Relaxed structures from a DFT study of CH3 adsorbed on Si-terminated CoSi2(111) precovered with 5.4 Co per nm²

They can include metastable forms and reference structures, such as a clean host or a free molecule. Learned potentials proposed many of the starting structures, and made any amorphous part.

A slab (CCo42H3Si72), relaxed in rev-vdW-DF2 with the first 54 atoms held:
118
Lattice="11.3475 0 0 -5.6737 9.8272 0 0 0 27.5" pbc="T T F"
Si 0 2.184 6
Si 3.783 2.184 6
Si 7.565 2.184 6
Si -1.891 5.46 6
Si 1.891 5.46 6
Si 5.674 5.46 6
Si -3.782 8.735 6
Si 0 8.735 6
Si 3.783 8.735 6
Co 1.891 1.092 6.772
Co 5.674 1.092 6.772
Co 9.456 1.092 6.772
Co 0 4.368 6.772
Co 3.783 4.368 6.772
Co 7.565 4.368 6.772
Co -1.891 7.643 6.772
Co 1.891 7.643 6.772
Co 5.674 7.643 6.772
Si 0 0 7.544
Si 3.783 0 7.544
Si 7.565 0 7.544
Si -1.891 3.276 7.544
Si 1.891 3.276 7.544
Si 5.674 3.276 7.544
Si -3.783 6.552 7.544
Si 0 6.552 7.544
Si 3.783 6.552 7.544
Si 1.891 1.092 9.088
Si 5.674 1.092 9.088
Si 9.456 1.092 9.088
Si 0 4.368 9.088
Si 3.783 4.368 9.088
Si 7.565 4.368 9.088
Si -1.891 7.643 9.088
Si 1.891 7.643 9.088
Si 5.674 7.643 9.088
Co 0 0 9.861
Co 3.783 0 9.861
Co 7.565 0 9.861
Co -1.891 3.276 9.861
Co 1.891 3.276 9.861
Co 5.674 3.276 9.861
Co -3.783 6.552 9.861
Co 0 6.552 9.861
Co 3.783 6.552 9.861
Si 0 2.184 10.633
Si 3.783 2.184 10.633
Si 7.565 2.184 10.633
Si -1.891 5.46 10.633
Si 1.891 5.46 10.633
Si 5.674 5.46 10.633
Si -3.782 8.735 10.633
Si 0 8.735 10.633
Si 3.783 8.735 10.633
Si -1.869 3.263 12.191
Si 1.909 3.253 12.175
Si 5.69 3.263 12.191
Si -3.764 6.543 12.183
Si 0.017 6.537 12.177
Si 3.804 6.537 12.178
Si -5.649 9.819 12.171
Si -1.879 9.818 12.171
Si 1.911 9.818 12.175
Co 1.908 5.431 12.934
Co 0.008 8.733 12.93
Co 3.81 8.732 12.931
Co 0.027 2.167 12.965
Co 3.788 2.167 12.965
Co 7.582 2.168 12.95
Co -1.868 5.452 12.96
Co 5.684 5.452 12.962
Co -3.767 8.736 12.957
Si 7.58 4.362 13.722
Si -1.883 7.625 13.748
Si 1.905 7.629 13.704
Si 5.695 7.625 13.75
Si 1.905 1.07 13.789
Si 5.698 1.092 13.755
Si 9.46 1.093 13.755
Si 0.002 4.361 13.76
Si 3.809 4.36 13.76
Si 0.047 2.151 15.2
Si 3.764 2.153 15.2
Si 1.907 5.473 15.165
Si -3.769 8.732 15.206
Si 0.055 8.716 15.155
Si 3.755 8.714 15.155
Si 7.581 2.144 15.262
Si -1.85 5.465 15.282
Si 5.666 5.465 15.284
Co 7.583 4.351 16.014
Co 1.907 7.622 16.017
Co 5.696 1.065 16.087
Co 9.465 1.062 16.088
Co 0.034 4.364 16.09
Co 3.781 4.362 16.09
Co -1.858 7.649 16.063
Co 5.672 7.651 16.066
Co 1.907 1.041 16.163
Si 7.58 0.033 16.847
Si 5.754 3.301 16.778
Si 9.408 3.3 16.782
Si 7.58 6.461 16.822
Si -0.035 6.508 16.864
Si 3.848 6.51 16.856
Si 1.908 3.245 17.112
Si -5.654 9.814 17.129
Si -1.874 9.815 17.128
Co -0.071 2.215 17.402
Co 3.889 2.216 17.403
Co 1.909 5.477 17.403
Co 0.045 8.698 17.387
Co 3.772 8.701 17.389
Co -3.762 8.622 17.463
C -3.766 6.835 18.758
H -2.859 6.367 19.166
H 6.672 6.371 19.166
H -3.764 7.896 19.171

A slab (CCo42H3Si72), relaxed in rev-vdW-DF2 with the first 54 atoms held:
118
Lattice="11.3475 0 0 -5.6737 9.8272 0 0 0 27.5" pbc="T T F"
Si 0 2.184 6
Si 3.783 2.184 6
Si 7.565 2.184 6
Si -1.891 5.46 6
Si 1.891 5.46 6
Si 5.674 5.46 6
Si -3.782 8.735 6
Si 0 8.735 6
Si 3.783 8.735 6
Co 1.891 1.092 6.772
Co 5.674 1.092 6.772
Co 9.456 1.092 6.772
Co 0 4.368 6.772
Co 3.783 4.368 6.772
Co 7.565 4.368 6.772
Co -1.891 7.643 6.772
Co 1.891 7.643 6.772
Co 5.674 7.643 6.772
Si 0 0 7.544
Si 3.783 0 7.544
Si 7.565 0 7.544
Si -1.891 3.276 7.544
Si 1.891 3.276 7.544
Si 5.674 3.276 7.544
Si -3.783 6.552 7.544
Si 0 6.552 7.544
Si 3.783 6.552 7.544
Si 1.891 1.092 9.088
Si 5.674 1.092 9.088
Si 9.456 1.092 9.088
Si 0 4.368 9.088
Si 3.783 4.368 9.088
Si 7.565 4.368 9.088
Si -1.891 7.643 9.088
Si 1.891 7.643 9.088
Si 5.674 7.643 9.088
Co 0 0 9.861
Co 3.783 0 9.861
Co 7.565 0 9.861
Co -1.891 3.276 9.861
Co 1.891 3.276 9.861
Co 5.674 3.276 9.861
Co -3.783 6.552 9.861
Co 0 6.552 9.861
Co 3.783 6.552 9.861
Si 0 2.184 10.633
Si 3.783 2.184 10.633
Si 7.565 2.184 10.633
Si -1.891 5.46 10.633
Si 1.891 5.46 10.633
Si 5.674 5.46 10.633
Si -3.782 8.735 10.633
Si 0 8.735 10.633
Si 3.783 8.735 10.633
Si -1.875 3.258 12.191
Si 1.914 3.252 12.173
Si 5.692 3.261 12.19
Si -3.768 6.536 12.191
Si 0.016 6.535 12.174
Si 3.805 6.537 12.176
Si -5.643 9.82 12.171
Si -1.879 9.821 12.173
Si 1.914 9.816 12.175
Co 1.912 5.431 12.93
Co 0.007 8.733 12.929
Co 3.821 8.734 12.928
Co 0.025 2.166 12.955
Co 3.799 2.17 12.967
Co 7.576 2.165 12.964
Co -1.877 5.445 12.958
Co 5.683 5.444 12.963
Co -3.765 8.732 12.956
Si 0.006 4.364 13.748
Si 7.574 4.353 13.737
Si -1.872 7.621 13.747
Si 1.906 7.633 13.689
Si 1.911 1.083 13.772
Si 5.696 1.081 13.771
Si 9.461 1.095 13.756
Si 3.803 4.362 13.771
Si 5.696 7.616 13.757
Si 3.791 8.715 15.148
Si 0.043 2.147 15.188
Si 3.775 2.156 15.204
Si 1.908 5.474 15.17
Si 0.039 8.707 15.17
Si -3.775 8.757 15.188
Si 7.573 2.131 15.281
Si -1.87 5.447 15.269
Si 5.653 5.454 15.282
Co 7.566 4.341 16.044
Co 1.916 7.633 15.98
Co 5.691 1.024 16.116
Co 1.907 1.078 16.134
Co 9.47 1.07 16.09
Co 0.036 4.362 16.067
Co 3.751 4.378 16.118
Co -1.857 7.637 16.066
Co 5.683 7.627 16.09
Si 5.726 3.282 16.787
Si 9.413 3.303 16.788
Si -0.029 6.511 16.768
Si 7.588 6.464 16.788
Si 7.587 0.04 16.872
Si 3.847 6.514 16.869
Si -5.644 9.819 17.102
Si -1.851 9.791 17.138
Si 1.904 3.288 17.152
Co -0.057 2.228 17.393
Co 3.856 2.199 17.407
Co -3.751 8.629 17.393
Co 3.78 8.709 17.367
Co 1.888 5.535 17.459
Co 0.087 8.656 17.457
C 0.45 6.789 18.715
H 1.433 6.353 19.091
H 0.564 7.856 19.095
H -0.368 6.314 19.272

A slab (CCo42H3Si72), relaxed in rev-vdW-DF2 with the first 54 atoms held:
118
Lattice="11.3475 0 0 -5.6737 9.8272 0 0 0 27.5" pbc="T T F"
Si 0 2.184 6
Si 3.783 2.184 6
Si 7.565 2.184 6
Si -1.891 5.46 6
Si 1.891 5.46 6
Si 5.674 5.46 6
Si -3.782 8.735 6
Si 0 8.735 6
Si 3.783 8.735 6
Co 1.891 1.092 6.772
Co 5.674 1.092 6.772
Co 9.456 1.092 6.772
Co 0 4.368 6.772
Co 3.783 4.368 6.772
Co 7.565 4.368 6.772
Co -1.891 7.643 6.772
Co 1.891 7.643 6.772
Co 5.674 7.643 6.772
Si 0 0 7.544
Si 3.783 0 7.544
Si 7.565 0 7.544
Si -1.891 3.276 7.544
Si 1.891 3.276 7.544
Si 5.674 3.276 7.544
Si -3.783 6.552 7.544
Si 0 6.552 7.544
Si 3.783 6.552 7.544
Si 1.891 1.092 9.088
Si 5.674 1.092 9.088
Si 9.456 1.092 9.088
Si 0 4.368 9.088
Si 3.783 4.368 9.088
Si 7.565 4.368 9.088
Si -1.891 7.643 9.088
Si 1.891 7.643 9.088
Si 5.674 7.643 9.088
Co 0 0 9.861
Co 3.783 0 9.861
Co 7.565 0 9.861
Co -1.891 3.276 9.861
Co 1.891 3.276 9.861
Co 5.674 3.276 9.861
Co -3.783 6.552 9.861
Co 0 6.552 9.861
Co 3.783 6.552 9.861
Si 0 2.184 10.633
Si 3.783 2.184 10.633
Si 7.565 2.184 10.633
Si -1.891 5.46 10.633
Si 1.891 5.46 10.633
Si 5.674 5.46 10.633
Si -3.782 8.735 10.633
Si 0 8.735 10.633
Si 3.783 8.735 10.633
Si 3.798 0 12.168
Si -1.871 3.262 12.193
Si 1.909 3.253 12.175
Si 5.696 3.265 12.189
Si -3.758 6.543 12.188
Si 0.015 6.542 12.178
Si 3.803 6.536 12.176
Si -5.646 9.821 12.173
Si 1.913 9.819 12.177
Co 1.903 5.434 12.927
Co 0.008 8.738 12.936
Co 3.816 8.732 12.932
Co 0.025 2.164 12.963
Co 3.796 2.177 12.961
Co 7.579 2.167 12.961
Co -1.87 5.454 12.961
Co 5.692 5.456 12.951
Co -3.764 8.736 12.958
Si 3.809 4.361 13.748
Si 7.581 4.356 13.727
Si 1.908 7.633 13.705
Si 1.92 1.087 13.777
Si 5.69 1.093 13.764
Si 9.46 1.092 13.759
Si 0.001 4.358 13.758
Si -1.874 7.627 13.754
Si 5.693 7.625 13.757
Si 0.068 2.144 15.197
Si 3.782 2.16 15.216
Si 1.909 5.472 15.16
Si 0.054 8.703 15.166
Si 3.775 8.712 15.162
Si -3.777 8.751 15.187
Si 7.563 2.133 15.278
Si -1.849 5.48 15.273
Si 5.668 5.467 15.26
Co 7.59 4.356 16.03
Co 1.923 7.62 16.014
Co 1.96 1.07 16.143
Co 5.647 1.051 16.103
Co 9.458 1.054 16.083
Co 0.024 4.365 16.087
Co 3.786 4.367 16.067
Co -1.852 7.648 16.086
Co 5.674 7.639 16.093
Si 5.756 3.316 16.76
Si 9.411 3.292 16.777
Si -0.013 6.506 16.834
Si 7.568 6.467 16.781
Si 7.564 0.029 16.859
Si 3.854 6.505 16.85
Si 1.888 3.263 17.092
Si -5.624 9.797 17.119
Co -0.074 2.199 17.386
Co 1.92 5.481 17.405
Co -3.702 8.634 17.37
Co 0.03 8.69 17.384
Co 3.768 8.7 17.398
Si 3.819 0.104 17.545
Co 3.885 2.328 17.485
C 3.883 1.14 19.276
H 3.937 2.274 19.341
H 4.784 0.788 19.795
H 2.973 0.857 19.822

A slab (CCo42H3Si72), relaxed in rev-vdW-DF2 with the first 54 atoms held:
118
Lattice="11.3475 0 0 -5.6737 9.8272 0 0 0 27.5" pbc="T T F"
Si 0 2.184 6
Si 3.783 2.184 6
Si 7.565 2.184 6
Si -1.891 5.46 6
Si 1.891 5.46 6
Si 5.674 5.46 6
Si -3.782 8.735 6
Si 0 8.735 6
Si 3.783 8.735 6
Co 1.891 1.092 6.772
Co 5.674 1.092 6.772
Co 9.456 1.092 6.772
Co 0 4.368 6.772
Co 3.783 4.368 6.772
Co 7.565 4.368 6.772
Co -1.891 7.643 6.772
Co 1.891 7.643 6.772
Co 5.674 7.643 6.772
Si 0 0 7.544
Si 3.783 0 7.544
Si 7.565 0 7.544
Si -1.891 3.276 7.544
Si 1.891 3.276 7.544
Si 5.674 3.276 7.544
Si -3.783 6.552 7.544
Si 0 6.552 7.544
Si 3.783 6.552 7.544
Si 1.891 1.092 9.088
Si 5.674 1.092 9.088
Si 9.456 1.092 9.088
Si 0 4.368 9.088
Si 3.783 4.368 9.088
Si 7.565 4.368 9.088
Si -1.891 7.643 9.088
Si 1.891 7.643 9.088
Si 5.674 7.643 9.088
Co 0 0 9.861
Co 3.783 0 9.861
Co 7.565 0 9.861
Co -1.891 3.276 9.861
Co 1.891 3.276 9.861
Co 5.674 3.276 9.861
Co -3.783 6.552 9.861
Co 0 6.552 9.861
Co 3.783 6.552 9.861
Si 0 2.184 10.633
Si 3.783 2.184 10.633
Si 7.565 2.184 10.633
Si -1.891 5.46 10.633
Si 1.891 5.46 10.633
Si 5.674 5.46 10.633
Si -3.782 8.735 10.633
Si 0 8.735 10.633
Si 3.783 8.735 10.633
Si -1.866 3.261 12.183
Si 1.913 3.255 12.17
Si 5.695 3.259 12.191
Si -3.758 6.541 12.191
Si 0.021 6.536 12.178
Si 3.809 6.536 12.176
Si -5.645 9.819 12.17
Si -1.878 9.819 12.175
Si 1.915 9.817 12.178
Co 1.916 5.434 12.93
Co 0.007 8.731 12.932
Co 3.817 8.727 12.93
Co 0.03 2.167 12.957
Co 3.792 2.166 12.964
Co 7.585 2.165 12.962
Co 5.691 5.449 12.95
Co -1.865 5.452 12.962
Co -3.762 8.736 12.964
Si 9.47 1.092 13.749
Si 0.007 4.356 13.749
Si 7.586 4.355 13.722
Si 1.905 7.635 13.704
Si 1.9 1.087 13.788
Si 5.7 1.09 13.76
Si 3.816 4.359 13.755
Si -1.877 7.622 13.76
Si 5.698 7.619 13.755
Si 0.026 2.169 15.205
Si 3.769 2.155 15.2
Si 1.926 5.487 15.155
Si 0.043 8.71 15.165
Si 3.775 8.691 15.155
Si -3.764 8.762 15.2
Si 7.591 2.14 15.282
Si -1.84 5.459 15.282
Si 5.673 5.46 15.264
Co 7.587 4.355 16.014
Co 1.907 7.635 16.017
Co 5.695 1.061 16.088
Co 9.487 1.051 16.065
Co 0.05 4.362 16.065
Co 3.793 4.368 16.088
Co -1.854 7.64 16.088
Co 5.678 7.634 16.088
Co 1.879 1.099 16.161
Si 5.758 3.301 16.777
Si 9.411 3.302 16.827
Si 3.845 6.516 16.843
Si 7.585 6.466 16.777
Si 7.586 0.046 16.86
Si -0.029 6.51 16.86
Si 1.915 3.261 17.134
Si -5.649 9.814 17.134
Si -1.882 9.822 17.111
Co 3.889 2.222 17.403
Co 1.909 5.483 17.389
Co -3.763 8.624 17.403
Co 0.051 8.706 17.401
Co 3.771 8.708 17.389
Co -0.062 2.219 17.461
C -1.609 3.113 18.762
H -0.688 2.581 19.169
H 8.883 2.558 19.172
H -1.557 4.131 19.172
